## Ca2MgH4P2O10 [P-1]
HSE06@PBE results
calculated lowest direct bandgap: 7.636 eV

## TiN [I4/mmm]
DFT-PBE results
net magnetization: 0.08 Bohr magnetons per atom

## Sb2AsPO10 [No. 5], -2.25% uniaxial strain along [001]
HSE06@PBE results
calculated band gap: 4.03 eV

## Ti7Nb2 [P-6m2], +1.6% uniaxial strain along [0001], other dimensions held
DFT-PBE results
density of electronic states g(E) within roughly 0.2 eV on either side of the Fermi level: 1.315 states/eV per atom
strain energy per atom: 2.210 meV/atom
uniaxial stress (tension positive): 3.566 GPa

## GaAl2AsSb2 [Imm2], at 6 GPa
DFT-PBEsol results
lowest optical-branch frequency at the BZ center (negative for an imaginary mode): 47.01 cm^-1

## InB3P4 [No. 215]
WC results
bulk modulus B: 126 GPa

## AlAgTe2 [No. 38], at 2 GPa
PBE+D3(BJ) results
unit-cell parameter a: 3.876 Å
b lattice parameter: 3.845 Å
cell length c: 13.30 Å
calculated density: 6.537 g/cm³
avg. NN distance r_NN: 2.753 Å
minimum distance from Ag to its nearest neighbors: 2.802 Å

## PtZr3S8 [No. 166], -3% biaxial strain in the (11-20) plane
PET-OMat-S (machine-learned potential) results
strain energy per atom: 10.84 meV/atom
mean in-plane stress σ_∥ (positive = tensile): -2.666 GPa